Simulation summary

When trigonal SbTe [#164] is calculated with r²SCAN+rVV10, the surface energy of the most stable facet and termination is 0.14 J m⁻².